{"compound": "Hf₃ZrSn₄S₁₆", "space_group": "P2/m", "method": "PW91", "orientationally averaged effective hole mass (harmonic average) [m_0]": 0.695}